Simulation summary

Within HSE06 on r²SCAN geometries, an O atom (bonded to 2 Ga and 1 Zn; 3.90 Å from the defect) at an O vacancy holding one H (charge +1; as H on metal; the missing O was bonded to 2 Ga and 1 Zn; nearest metals Ga at 1.9 Å, Zn at 2.0 Å, Ga at 2.5 Å, Ga at 2.5 Å and Zn at 3.5 Å) in amorphous Ga-Zn-O with Ga:Zn = 2:1 (remark: such values missed their lab check; a learned potential made the glass; includes a lasting rearrangement of the glass) is found to have a ¹⁷O QCC (C_Q) of 5.52 MHz.
Within HSE06 on r²SCAN geometries, an O atom (bonded to 2 In and 1 Ga; 3.02 Å from the defect) at an O vacancy holding one H (charge +1; as H on metal; the missing O was bonded to 3 Ga; nearest metals Ga at 1.7 Å, Ga at 2.1 Å, Ga at 2.2 Å, Ga at 3.4 Å and Ga at 3.6 Å) in amorphous In-Ga-O with In:Ga = 1:5 (remark: such values missed their lab check; a learned potential made the glass; the structure isn't a minimum in HSE06; the sign means little, as η is near 1) is found to have a ¹⁷O QCC (C_Q) of 4.86 MHz.